OH-terminated amorphous InGaZnO4 (6.9 OH nm⁻²), Cl atom (in Cl3HOTa; bonded to Ta; accepting an H bond from O; one of 2 alike) of the adsorbed product of the step O-TaCl4* + H2O → O-TaCl3(OH)* + HCl (earlier: TaCl5 binds at O-H and loses Cl as HCl), surface coverage 0.86 nm⁻² | r2SCAN ΔSCF on r2SCAN+rVV10 geometries (remark: its lab check passed, but had no case like this; one small patch, and a learned potential made the glass; the surface is metastable, as it has a lower form; the product may have lower forms) | Cl 2p3/2 core-electron binding energy (CEBE) from the adsorbate-free substrate's vacuum level on a scale anchored to one measured line: 203.56 eV